Simulation summary

Q: What does r2SCAN meta-GGA give for the (310) surface of Li3La3Bi4 in I-43d?
A: The specific surface energy is 0.59 J m⁻².

Task: estimate the r2SCAN meta-GGA result for a (109) slab of Sr3Pd2Cu4As6 in I-4m2, #119.
Answer: specific surface energy 0.54 J m⁻²

Q: What does r²SCAN+rVV10 give for a (11-4) slab of KNaCu6S4 in C2/m, #12?
A: The specific surface energy is 0.59 J m⁻².

Q: What does r2SCAN meta-GGA give for the (211) surface of W3Ge in Pm-3n?
A: The specific surface energy is 2.44 J m⁻².